Simulation summary

Crystal & Symmetry & System & Theory & Remark & Result \\
\hline
monoclinic HfO2 & P21/c & C on O's site next to Sc on Hf's site, charge +2, spin 1/2, on the O site with 3 Hf at a mean 2.08 Å, about C1 symmetry, nucleus: O with 1 C at 1.42 Å and 3 Hf at 2.20 to 2.56 Å, 1.42 Å from the atom with the most spin & r²SCAN on HSE06 geometries & - & ¹⁷O nuclear quadrupole coupling e²Qq/h -7.77 MHz; N↑ − N↓ in the atom's Voronoi cell 0.084 electrons \\
(101) surface of α-cristobalite SiO2 with 4.9 Q³ silanols/nm² & - & band of the O-O stretch of OH bonded to Hf and O (one mode per cell) at the reacting site after the step O-HfCl3* + H2O2 → O-HfCl2(OOH)* + HCl (earlier: HfCl4 binds at O-H and loses Cl as HCl), 1.6 nm² cell & HSE06-D3(BJ) & such values missed their lab check in r2SCAN+rVV10; the product may have lower forms & wave number (harmonic) 951 cm-1 \\